Simulation summary

Task: estimate the transition-state theory on rev-vdW-DF2//r²SCAN+rVV10 (no better than guessing on published processes) result for the initial uptake of bis(1-dimethylamino-2-propoxo)copper with no inhibitor on clean Cu(111) surface versus an a-SiO2 surface with 4.1 OH groups per nm² (10 Pa precursor partial pressure) (remark: this method missed its lab check on sticking probabilities; first steps on ideal surfaces, not a film's selectivity; one patch of a glass that a learned potential made; the slab has a lower form; this approach missed its lab check on selectivity; uptake on Cu(111) may be too high).
Answer: base-10 logarithm of the uptake rate on Cu(111) relative to SiO2 at 150 °C 0.0, base-10 logarithm of the uptake rate on Cu(111) relative to SiO2 at 250 °C 0.0 and base-10 logarithm of the uptake rate on Cu(111) relative to SiO2 at 350 °C 0.0